V_O with NH added, near the amorphous HfO2/amorphous In2O3 interface (5.4 angstroms inside the HfO2 (amorphous) from interface 1) was studied in HSE (remark: one site in one model; a nearby site is lower; a lower state of another sort isn't counted; a lower structure may be missing; the passivant doesn't stay bonded at the defect; includes a wider rearrangement of the stack; an unsure charge correction; its depth differs with its charge; not checked against measurements), where its E_pass (N2 and H2 molecular references, < 0 if exothermic) at E_F = E_midgap of amorphous In2O3 equals -1.34 eV and its E_pass for NH3 passivation with H2 evolution, negative if exothermic, E_F = midgap of amorphous In2O3 equals -0.22 eV. a near-interface Ga dangling bond (3 × N back bonds) with NH2 added, Si3N4 on polar GaN faces (depth 0.6 Å in the GaN, Ga-polar (0001) face against Si3N4, interface 1) was studied in HISS (remark: one site in one model; the site was built around H, so may be tight; a lower structure may be missing; the passivant also bonds to other atoms; its depth differs with its charge; not checked against measurements), where its passivation reaction energy (negative if exothermic) exchanging atoms with N2 molecules and H2 molecules at a Fermi level at mid-gap of GaN equals -2.28 eV and its NH3-based passivation reaction energy with 1/2 H2 by-product (negative if exothermic), Fermi energy at mid-gap of GaN equals -1.05 eV. V_O with NH added, near the amorphous SiO2/amorphous InGaZnO4 interface (0.3 angstroms inside the SiO2 (amorphous) from interface 1) was studied in r²SCAN (remark: one site in one model; a nearby site is lower; a lower state of another sort isn't counted; the passivant doesn't stay bonded at the defect; includes a wider rearrangement of the stack; not checked against measurements), where its E_pass (N2 and H2 molecular references, < 0 if exothermic) at E_F = E_midgap of amorphous InGaZnO4 equals -0.90 eV and its E_pass for NH3 passivation with H2 evolution, negative if exothermic, E_F = midgap of amorphous InGaZnO4 equals 0.09 eV.